Calculated properties

* bare amorphous InGaZnO4, surface Ga atom (bonded to 4 O, and to Cl of the adsorbate; 1.8 Å below the adsorbate-free surface's top heavy atom) beside intact adsorbed SiHCl3, coverage 0.86 per nm²: r²SCAN on r²SCAN+rVV10 geometries (remark: one small patch, and a learned potential made the glass; partly dissociated, with a bond stretched by over 18%; at best metastable, as a reacted form is lower) Bader charge on Ga in the ground state 1.85 e, Bader charge on core-ionised Ga, counting the hole's positive charge 2.21 e
* wurtzite GaN in P63mc, O on N's site, charge +1, atom: Ga with 3 N at 1.92 Å and 1 O at 2.03 Å, 2.0 Å from the defect: DFT-r2SCAN ground-state Bader charge of Ga 1.65 e, Bader charge difference Δq of Ga (defective minus pristine crystal) 0.04 e
* beta-Ga2O3 in C2/m, C_O-N_O complex, charge +1, on the O site with 3 Ga at 1.84 to 1.94 Å, atom: Ga with 3 O at 1.82 to 1.88 Å and 1 C at 1.96 Å, 2.0 Å from the defect: DFT-r2SCAN ground-state Bader charge of Ga 1.69 e, Bader charge difference Δq of Ga (defective minus pristine crystal) -0.22 e